Simulation summary

The Cl–F complex (Cl_C–F_i) in 4H-SiC (4H polytype, charge +1, spin 1/2, on the hexagonal site of C, about C1 symmetry, nucleus: Si with 4 C at 1.87 to 1.90 Å, 3.15 Å from the atom with the most spin) was studied in r²SCAN on HSE06 geometries, where its integrated spin magnetization in the atom's Voronoi volume equals 0.013 electrons. The Zn–Ni complex (Zn_Si–Ni_i) in Si-I (charge -1, spin 1/2, about Cs symmetry, nucleus: Ni with 5 Si at 2.30 to 2.34 Å and 1 Zn at 2.38 Å, part of the defect and with the most spin) was studied in DD-PBE0 on HSE06 geometries, where its integrated spin magnetization in the atom's Voronoi volume equals 0.231 electrons. The Al–vacancy complex (Al_Hf–V_O) in orthorhombic HfO2 (Pca21) (charge +2, spin 1/2, on the O site with 4 Hf at a mean 2.18 Å, about C1 symmetry, nucleus: Hf with 7 O at 2.04 to 2.50 Å, 2.5 Å from the atom with the most spin) was studied in DD-PBE0 on HSE06 geometries (remark: the electron may be partly the host's own), where its integrated spin magnetization in the atom's Voronoi volume equals -0.005 electrons.